Calculated properties

Ru(0001) with 1 ML of H in fcc sites, C atom (in C11H24HfN3, which has no bond to the surface; bonded to 3 H and N; 3.9 Å above the adsorbate-free surface's top heavy atom) of reacted HfCp(NMe2)3 (turned into C11H24HfN3 (with H from the slab, with no bond to the surface)), 0.99 nm⁻² coverage
functional: r2SCAN ΔSCF on r2SCAN+rVV10 geometries
remark: not checked against measurements; other products may be lower
initial-state part of the C 1s shift (relative to C bonded to 3 H and N in gaseous HfCp(NMe2)3, after adding the adsorbate-free surface's work function): 1.97 eV